Computed values

Compound; System; Functional; Remark; Initial-state energy relative to the isolated neutral passivated site and gas-phase H2 [eV]; Transition-state energy E_TS referenced to the isolated neutral passivated dangling bond and H2(g) [eV]; E_FS relative to isolated neutral passivated site + H2(g) [eV]
As_2O≡Ga• centre near the interface of Al2O3 on cation-terminated In0.5Ga0.5As(001); 0.5 Å into the In0.5Ga0.5As from interface 1, the upper cation-terminated (001) face of In0.5Ga0.5As against Al2O3, total charge 0, reaction: Ga-H + H′2 → Ga-H′ + HH′; r2SCAN+rVV10; "one path at one site in one model; not checked against measurements"; -0.15; 1.21; -0.12